KLiS (potassium lithium sulfide) (space group P4/nmm) by DFT (r2SCAN) -> distance to the convex hull 0.0 meV per atom, crystal binding energy relative to isolated atoms 3.22 eV atom⁻¹, density ρ 2.01 g/cm^3
Cs₂AgF₄ (cesium silver fluoride) (space group Cmce) by DFT (r2SCAN) -> distance to the convex hull 0.0 meV per atom, crystal binding energy relative to isolated atoms 3.43 eV atom⁻¹, density ρ 5.02 g/cm^3
CrAsO₄ (space group Imma) by r2SCAN+U -> distance to the convex hull 17 meV per atom, density ρ 4.13 g/cm^3
Sr2CrMoO6 (space group C2/m) by r2SCAN+U -> distance to the convex hull 0.0 meV per atom, density ρ 5.77 g/cm^3
SrMoO₃ (strontium molybdenum oxide) (space group P1̄) by r2SCAN+U -> distance to the convex hull 0.0 meV per atom, density ρ 5.99 g/cm^3; vs expt.: SrMoO3 (cubic perovskite, Pm-3m): density = 6.127 g/cm³ (theoretical density)
La₃WO₇ (lanthanum tungsten oxide) (space group P2₁/m) by r2SCAN+U -> distance to the convex hull 10 meV per atom, density ρ 7.24 g/cm^3
Ba₃Sr₄O₇ (barium strontium oxide) (space group Immm) by DFT (r2SCAN) -> distance to the convex hull 36 meV per atom, crystal binding energy relative to isolated atoms 5.22 eV atom⁻¹, density ρ 5.46 g/cm^3
Y₂Ti₄O₁₁ (yttrium titanium oxide) (space group C2/c) by DFT (r2SCAN) -> distance to the convex hull 3 meV per atom, crystal binding energy relative to isolated atoms 6.96 eV atom⁻¹, density ρ 4.57 g/cm^3
NaNdTiO₄ (sodium neodymium titanium oxide) (space group P4/nmm) by DFT (r2SCAN) (remark: 4f levels left out) -> distance to the convex hull 0.0 meV per atom, density ρ 5.14 g/cm^3
CaNi₂O₄ (calcium nickel oxide) (space group P2/c) by r2SCAN+U -> distance to the convex hull 7 meV per atom, density ρ 4.70 g/cm^3
In₂GaF₅ (indium gallium fluoride) (space group C2/c) by r2SCAN+rVV10 -> distance to the convex hull 35 meV per atom, crystal binding energy relative to isolated atoms 3.98 eV atom⁻¹, density ρ 4.93 g/cm^3
In₂Se₂S (space group I4₁md) by r2SCAN+rVV10 -> distance to the convex hull 86 meV per atom, crystal binding energy relative to isolated atoms 3.38 eV atom⁻¹, density ρ 4.23 g/cm^3